Simulation summary

According to r²SCAN+rVV10, the point defect Te_{Br} in Cs2PdI2Br4 in I4/mmm (1 out of 16) (remark: doubtful) has a substitution energy of 1.70 eV.